transition-state theory on RPBE with r2SCAN+rVV10's prefactor predicts that a single Sb adatom on Ru(0001) (remark: the same calculation in r2SCAN+rVV10 missed its lab check on barriers) has a k_hop per path along the easiest direction (T = 25 °C) of 6e+09 s⁻¹, a k_hop per path along the easiest direction (T = 100 °C) of 1.9e+10 s⁻¹ and a k_hop per path along the easiest direction (T = 250 °C) of 7.1e+10 s⁻¹.
transition-state theory on r2SCAN+rVV10 gives a single N adatom on Cu(100) (remark: this method missed its lab check on barriers) a k_hop per path along the easiest direction (T = 25 °C) of 3.3e-17 s⁻¹, a k_hop per path along the easiest direction (T = 100 °C) of 2.7e-11 s⁻¹, a k_hop per path along the easiest direction (T = 250 °C) of 0.00015 s⁻¹ and a k_hop per path along the easiest direction (T = 400 °C) of 0.82 s⁻¹.
transition-state theory on r2SCAN+rVV10 with RPBE's prefactor predicts that an individual Co ad-atom on Co(0001) whose topmost layer has one in four atoms replaced by Al (remark: not checked against measurements; the added element's arrangement is assumed) has a k_hop per path along the easiest direction (T = 25 °C) of 17 s⁻¹, a k_hop per path along the easiest direction (T = 100 °C) of 3100 s⁻¹, a k_hop per path along the easiest direction (T = 250 °C) of 1.1e+06 s⁻¹ and a k_hop per path along the easiest direction (T = 400 °C) of 3e+07 s⁻¹.
transition-state theory on RPBE with r2SCAN+rVV10's prefactor predicts that a single W adatom on Ta(110) (remark: the same calculation in r2SCAN+rVV10 missed its lab check on barriers) has a k_hop per path along the easiest direction (T = 25 °C) of 0.25 s⁻¹, a k_hop per path along the easiest direction (T = 100 °C) of 100 s⁻¹, a k_hop per path along the easiest direction (T = 250 °C) of 93000 s⁻¹ and a k_hop per path along the easiest direction (T = 400 °C) of 4.1e+06 s⁻¹.
transition-state theory on PBEsol with r2SCAN+rVV10's prefactor predicts that a single Cu adatom on Mo(110) with Ta in a quarter of its top layer (remark: not checked against measurements; the added element's arrangement is assumed) has a k_hop per path along the easiest direction (T = 25 °C) of 220000 s⁻¹, a k_hop per path along the easiest direction (T = 100 °C) of 5.1e+06 s⁻¹, a k_hop per path along the easiest direction (T = 250 °C) of 1.9e+08 s⁻¹ and a k_hop per path along the easiest direction (T = 400 °C) of 1.4e+09 s⁻¹.
transition-state theory on r2SCAN+rVV10 predicts that a single Mo adatom on W(110) with Ru in a quarter of its top layer (remark: not checked against measurements; the added element's arrangement is assumed) has a k_hop per path along the easiest direction (T = 25 °C) of 1.5e-05 s⁻¹, a k_hop per path along the easiest direction (T = 100 °C) of 0.045 s⁻¹, a k_hop per path along the easiest direction (T = 250 °C) of 400 s⁻¹ and a k_hop per path along the easiest direction (T = 400 °C) of 61000 s⁻¹.